formula & symmetry & experimental value & functional & resistivity at 300 K [μΩ cm] \\
\hline
Dy3GaSn4 & P-6 & - & r²SCAN & 32.8 \\
NaLiC$_{12}$ & Immm, orthorhombic & - & r²SCAN & 4.8 \\
fully lithiated graphite (LiC$_{6}$) & - & resistivity = 50 μΩ cm (along c, 300 K, stage 1) & r²SCAN & 3.3 \\
LiMgPt & Cmcm & - & r²SCAN & 12.1 \\
TiVOs6B16 & P-6m2 & - & r²SCAN & 13.5 \\
Ni3Be2Si4 & Imm2 & - & r²SCAN & 14.6 \\
ScHf$_{2}$N$_{3}$ & Immm, orthorhombic & - & r²SCAN & 11.9 \\
DyGaAl & P6$_{3}$/mmc, hexagonal & - & r²SCAN & 24.9 \\
LuTi$_{2}$B$_{4}$C & R-3m, rhombohedral & - & r²SCAN & 9.8 \\
rock-salt samarium bismuthide & - & - & r²SCAN & 25.8 \\
rock-salt ScBi & Fm-3m & - & r²SCAN & 19.6 \\
Sc2B2N & R-3m & - & r²SCAN & 17.4 \\
GeAsTe$_{3}$ & P2$_{1}$/m, monoclinic & - & GGA-PBEsol & 89.9 \\
fluorite-type copper dialuminide & Fm-3m, cubic & CuAl2 (I4/mcm): resistivity = 6 μΩ cm & r²SCAN & 4.0 \\
Lu6RhN4 & I4/mmm & - & r²SCAN & 17.6 \\
YZn$_{3}$ & Pnma, orthorhombic & - & r²SCAN & 36.6 \\
Ni$_{9}$In$_{7}$Ga$_{2}$ & P6/mmm, hexagonal & - & GGA-PBEsol & 7.8 \\
ErHg & Pm-3m & - & r²SCAN & 29.1 \\
Zr4B6S & P63/mmc & - & r²SCAN & 9.8 \\
Tb$_{2}$GeSiH$_{2}$ & Amm2, orthorhombic & - & r²SCAN & 23.2 \\
NaCl-type lutetium monosulfide & - & - & r²SCAN & 25.8 \\